Compound; System; Theory; Remark; Result
the second transition state in the aqueous cleavage of the Si-O bond of Si(OH)3-OSi(OH)3 (a cluster model of SiO2) by HF2⁻ with NH4⁺; "3 further explicit waters, etchant at 1 mol/L, its parts already together, associative path; at this point: 2 H transfers"; ωB97M-V/SMD//B3LYP-D4; -; "Si(central)–O(leaving) Wiberg index 0.43; IAO partial charge of the central Si 1.92 e; intrinsic atomic orbital (IAO) charge of the departing oxygen -0.92 e"
first intermediate in the aqueous cleavage of the Si-O bond of SiF3-OB(OH)3⁻ (a cluster model of borosilicate glass) by OH⁻; "3 further explicit waters, etchant at 1 mol/L, associative path; at this point: adduct"; ωB97M-V/SMD//B3LYP-D4; continuum solvation is poor at so high a charge; "Si(central)–O(leaving) Wiberg index 0.75; IAO partial charge of the central Si 1.97 e; intrinsic atomic orbital (IAO) charge of the departing oxygen -0.92 e"
the intermediate in the aqueous cleavage of the Si-O bond of SiH(OSiH3)2-OSiH3 (a cluster model of hydrogen silsesquioxane) by H3PO4; "3 further explicit waters, etchant at 1 mol/L, associative path; at this point: adduct"; ωB97M-V/SMD//B3LYP-D4; -; "Si(central)–O(leaving) Wiberg index 0.67; IAO partial charge of the central Si 1.61 e; intrinsic atomic orbital (IAO) charge of the departing oxygen -1.00 e"
the first intermediate in the aqueous cleavage of the Si-O bond of SiF3-OSi(CH3)3 (a cluster model of a silylated oxide or low-k film) by F⁻; "3 further explicit waters, etchant at 1 mol/L, associative path; at this point: adduct"; ωB97M-V/SMD//B3LYP-D4; -; "Si(central)–O(leaving) Wiberg index 0.70; IAO partial charge of the central Si 2.04 e; intrinsic atomic orbital (IAO) charge of the departing oxygen -1.00 e"
solute Si(CH2SiH3)(OH)2-OSiH3 in liquid H2O; before any attack on the bond shown by the dash; ωB97M-V/SMD//B3LYP-D4; -; "Si(central)–O(leaving) Wiberg index 0.72; IAO partial charge of the central Si 1.86 e; intrinsic atomic orbital (IAO) charge of the departing oxygen -1.02 e; highest occupied molecular orbital (HOMO) energy -10.760 eV; LUMO energy level (E_LUMO, potentially a diffuse state) 0.750 eV"
third transition state in the aqueous cleavage of the Si-O bond of Si(OSiH3)2(OH)-OSiH3 (a cluster model of SiO2) by HF with H3PO4; "3 further explicit waters, etchant at 1 mol/L, its parts already together, associative path; at this point: Si-O breaks"; ωB97M-V/SMD//B3LYP-D4; -; "Si(central)–O(leaving) Wiberg index 0.20; IAO partial charge of the central Si 1.96 e; intrinsic atomic orbital (IAO) charge of the departing oxygen -0.86 e"
first intermediate in the aqueous cleavage of the Si-O bond of Si(NHSiH3)2(OH)-OSiH3 (a cluster model of silicon oxynitride) by acid hydrolysis with H3O⁺; "3 further explicit waters, etchant at 1 mol/L, associative path; at this point: adduct"; ωB97M-V/SMD//B3LYP-D4; -; "Si(central)–O(leaving) Wiberg index 0.66; IAO partial charge of the central Si 1.81 e; intrinsic atomic orbital (IAO) charge of the departing oxygen -1.02 e"
fifth transition state in the aqueous cleavage of the Si-O bond of SiF3-OGe(OH)3 (a cluster model of SiGe's oxide) by HF; "3 further explicit waters, etchant at 1 mol/L, associative path; at this point: Si-O breaks"; ωB97M-V/SMD//B3LYP-D4; -; "Si(central)–O(leaving) Wiberg index 0.09; IAO partial charge of the central Si 2.03 e; intrinsic atomic orbital (IAO) charge of the departing oxygen -0.83 e"
the second transition state in the aqueous cleavage of the Si-O bond of SiF-O at a corner of the cube Si8O12, whose other corners bear H (a cluster model of SiO2) by H3PO4; "3 further explicit waters, etchant at 1 mol/L, associative path; at this point: Si-O breaks and H transfer"; ωB97M-V/SMD//B3LYP-D4; -; "Si(central)–O(leaving) Wiberg index 0.37; IAO partial charge of the central Si 1.93 e; intrinsic atomic orbital (IAO) charge of the departing oxygen -0.89 e"
first transition state in the aqueous cleavage of the Si-O bond of Si(OH)-O at a bridgehead of the cage Si(OSiH2O)3SiH (a cluster model of SiO2) by OH⁻; "3 further explicit waters, etchant at 1 mol/L, associative path; at this point: Si-O forms and 2 H transfers"; ωB97M-V/SMD//B3LYP-D4; -; "Si(central)–O(leaving) Wiberg index 0.60; IAO partial charge of the central Si 1.87 e; intrinsic atomic orbital (IAO) charge of the departing oxygen -1.02 e; WBI of the forming Si–O bond 0.26"
second intermediate in the aqueous cleavage of the Si-O bond of Si(OH)F2-OSiH3 (a cluster model of SiO2) by H3PO4 with H3O⁺; "3 further explicit waters, etchant at 1 mol/L, its parts already together, associative path; at this point: adduct"; ωB97M-V/SMD//B3LYP-D4; -; "Si(central)–O(leaving) Wiberg index 0.40; IAO partial charge of the central Si 2.00 e; intrinsic atomic orbital (IAO) charge of the departing oxygen -0.84 e"
the first intermediate in the aqueous cleavage of the Si-O bond of Si(OSiH3)2(OCH3)-OSiH3 (a cluster model of SiO2) by HF with H3O⁺; "3 further explicit waters, etchant at 1 mol/L, its parts already together, associative path; at this point: adduct"; ωB97M-V/SMD//B3LYP-D4; -; "Si(central)–O(leaving) Wiberg index 0.68; IAO partial charge of the central Si 1.91 e; intrinsic atomic orbital (IAO) charge of the departing oxygen -1.00 e; Wiberg bond order of the new Si–F bond 0.49"